Simulation summary

r2SCAN ΔSCF on r2SCAN+rVV10 geometries run on bare Co(0001), surface Co atom (bonded to 9 Co, and to I of the adsorbate; 0.1 Å above the adsorbate-free surface's top heavy atom; one of 3 alike) beside reacted EtI (split into C2H5 (on Co) and I (on Co)), coverage 1.19 per nm² (remark: its lab check passed, but had no case like this; other products may be lower; about the mean of a spin-split line) finished: core-level Co 2p3/2 binding-energy shift (relative to the substrate's own line) = -0.15 eV, initial-state part of the Co 2p3/2 shift (relative to the substrate's own line) = -0.18 eV, final-state (screening) part of the Co 2p3/2 shift (relative to the substrate's own line) = 0.03 eV
PBEsol ΔSCF on r2SCAN+rVV10 geometries run on bare CoSi2(111), ending in a Si-Co-Si trilayer, surface Co atom (bonded to 7 Si, and to O of the adsorbate; 0.5 Å below the adsorbate-free surface's top heavy atom) beside intact adsorbed OH, coverage 0.91 per nm² (remark: its lab check passed, but had no case like this) finished: core-level Co 2p3/2 binding-energy shift (relative to the substrate's own line) = -0.33 eV